alpha-diplatinum silicide, (1 0 0) slab, 7.9 Å thick film | PBEsol | E_vac − EF: 5.3 eV [measured: Pt2Si (I4/mmm): work function = 5.6 eV (approximate mid-value of reported values)]
ScSb (scandium antimonide), (001) surface slab, roughly 12 Å in thickness, outermost Sc sites occupied by Gd | PBE | E_vac − EF: 4.1 eV
GaPt2Sb (space group Pmn21, #31), (1 0 0) slab, 3.8 Å thick film | PBEsol | E_vac − EF: 4.4 eV
Pt2GeSi (space group Pmn21, #31), (1 0 0) slab, 3.7 Å thick film | PBEsol (remark: doubtful) | E_vac − EF: 4.9 eV